gaseous Ru(NH3), name: ammineruthenium / ωB97M-V//ωB97X-D3(BJ) / Ru 5s share of the extra electron's orbital in the fragmented anion: 96 % / root-mean-square radius of the extra electron's orbital in the fragmented anion: 2.6 Å